Simulation summary

| compound | space group | case | theory | remark | result | observed |
|---|---|---|---|---|---|---|
| monoclinic C4H2N10O7 | Pc, monoclinic | - | rVV10 | - | shortest C–neighbor distance in the first coordination shell 1.309 Å; maximum distance from C to its first-shell neighbors 1.451 Å | - |
| monoclinic Pb6CdSnSe8 | P2/m, monoclinic | - | HSE06 | - | V/N 28 A^3/atom | - |
| orthorhombic HfV2C2 | Immm, orthorhombic | - | r2SCAN-L | - | V/N 12 A^3/atom | - |
| hexagonal Na3Ba3As2Bi | P-62m, hexagonal | - | r²SCAN | - | calculated band gap 1.2 eV | - |
| tetragonal Mn2GeSe4 | I-42m, tetragonal | - | PBEsol | - | formation energy from the elements -0.3 eV per atom | - |
| CdHgZn2S4 | Fmm2 | - | r²SCAN | - | configurational energy (I-4 ordering taken as zero) 12.27 meV/atom | - |
| t-HfO2 | - | - | HISS | - | calculated band gap 7.2 eV | HfO2 (phase not stated): band gap 5.5 eV (bulk) |
| rhombohedral Mg2LaTaO6 | R-3, rhombohedral | - | DD-r2SCANH | - | calculated band gap 6.8 eV | - |
| trigonal Zr3S2Se2Te2 | P3m1, trigonal | P3m1 order with 26% unlike pairs | r2SCAN+D3(BJ) | - | formation energy from the elements -1.3 eV per atom | - |
| SbAlCl6 | C2/m | - | HSE06+D3 | doubtful | average electron effective mass 5.43 m0 | - |
| Fe3InSn2 | P6/mmm | at 8 GPa | PBEsol | - | change in cell volume -5.502 % | - |
| rhombohedral HfTi3MoC5 | R3m, rhombohedral | - | PBEsol | - | calculated band gap 0.0 eV | - |